Simulation summary

PBEsol on HSE06 geometries gives a complex of Ta incorporated on the Hf sublattice and Sc incorporated on the Hf sublattice in monoclinic HfO2 (P2_1/c) (charge +1, spin 1/2, about C1 symmetry, nucleus: Hf with 7 O at 2.04 to 2.21 Å, 2.14 Å from the atom with the most spin) a site spin magnetisation (Voronoi-cell integration) of -0.010 electrons. optB88-vdW//rev-vdW-DF2 gives the reaction HfHCp(NH)Cl* → HfH(NH)Cl* + (Cp)* on Hf/N-terminated HfN(100) (remark: this method puts whole depositions too far uphill) a reaction energy E_rxn, non-interacting separate adsorbates of 0.40 eV. r2SCAN predicts that Au interstitial at the perfect screw (0°) dislocation in Si (Fd-3m) (Burgers vector 1/2⟨110⟩, line along ⟨110⟩, core structure: glide set, reconstructed with a double period, one defect per 15.4 Å of line) has a dNN(Au), bulk, q = +1 of 2.45 Å and a Löwdin atomic charge on Au in the bulk (q = +1) of 0.77 e. r²SCAN+rVV10 predicts that a monolayer of SnS-type SnSiS2 whose upper sublayer holds Si and S and whose lower sublayer holds Sn and S (polar initial guess, then relaxed) (remark: not checked against measurements; another form is lower than the polar one) has a shortest tin–sulfur distance for 5-coordinate tin of 2.58 Å, a largest Sn–S interatomic distance for Sn with 5 neighbours of 3.47 Å, a shortest silicon–sulfur distance for 3-coordinate silicon of 2.30 Å and a largest Si–S interatomic distance for Si with 3 neighbours of 2.34 Å. ωB97M-V with measured sublimation enthalpies gives the reaction Ir(cod)Cp(g) + 69/4 O2(g) → Ir(s) + 13 CO2(g) + 17/2 H2O(g) (cod: 1,5-cyclooctadiene) (remark: this method missed its lab check) a change in enthalpy on reaction, ΔH, at 298 K of -74.83 eV. r²SCAN+rVV10 predicts that a loss peak (mostly the O-H stretch of weakly hydrogen-bonded OH bonded to Si; the higher in wavenumber of 2 such) in the infrared difference spectrum (after less before, reacting groups only, field normal to the surface, 20 cm-1 line width) of the step O-HfI3* + H → O-HfI2* + HI (earlier: HfI4 binds at O-H and loses I as HI) on (101)-oriented alpha-cristobalite SiO2 with 4.9 Q3 Si-OH surface sites per nm² (cell area 1.6 nm²) (remark: such values missed their lab check in r2SCAN+rVV10; the product may have lower forms) has a harmonic vibrational wavenumber ν̃ of 3713 1/cm. r²SCAN on r²SCAN+rVV10 geometries gives an O atom (bonded to C and Si; one of 2 alike) of intact adsorbed SiPh(OMe)3 on clean Cu(111) surface (adsorption density 0.67 nm⁻²) a Bader charge on O in the ground state of -1.39 e and a full span of initial-state O 1s XPS shifts within the set of like atoms (highest − lowest) of 0.31 eV. r²SCAN + T-matrix and Boltzmann transport gives an interstitial B atom in cubic AlP (+1 charge state, 1 × 10²⁰ defects per cm³, excluding phonon scattering by free carriers) (remark: this method missed its lab check on dopants that give free carriers; the defect's scattering is probably a little low) a lattice thermal conductivity κL at 300 K for a boundary mean free path of 20 nm of 10.7 W m-1 K-1, a lattice thermal conductivity κL at 300 K for a boundary mean free path of 100 nm of 20.6 W m-1 K-1 and a lattice thermal conductivity κL at 300 K for a boundary mean free path of 1000 nm of 32.7 W m-1 K-1.